HSE gives Cu6AuSn (P-6m2, no. 187) a formation enthalpy of -0.06 eV atom⁻¹. N12 gives a neutral Al monovacancy in BaMgZn2Al2 (P-3m1, no. 164) (24-site supercell) a density of states N(E) averaged over approximately EF ± 0.4 eV of 0.486 states/eV per atom. PET-OMat-S (machine-learned potential) predicts that Ni3Ge (I4/mmm, no. 139) has a formation enthalpy of -0.24 eV atom⁻¹. As measured, Ni3Ge (Pm-3m) has a formation enthalpy of -117 kJ/mol. TM gives a neutral N monovacancy (site 2 of 5) in Ta3W5C3N5 (Pm, no. 6) (32-atom cell, μi = μi(pure element)) (remark: doubtful: it includes the strain energy of another functional's geometry) a ΔEf of 1.23 eV. GGA-PBEsol predicts that the (11-20) surface of Zr3O (P6322) (5.6 Å film) has a WF of 3.37 eV. r²SCAN predicts that a neutral S-on-Tl antisite defect in Cu4TlS3 (P4/mmm, no. 123) (32-site supercell) has a density of states N(E) averaged over approximately EF ± 0.4 eV of 0.523 states/eV per atom. HSE predicts that Pd incorporated on the Pt sublattice (4-fold site) in Sr2Pt3AgSn4 (P-4m2, no. 115) (1 out of 12) has a substitution energy of 0.04 eV. PBEsol+SOC predicts that a film with its surfaces parallel to the (110) planes of Ir2Co2NiAl5 (~8 Å slab cut parallel to the {101} planes of the tetragonal parent structure) has a calculated electronic band gap of 0.00 eV.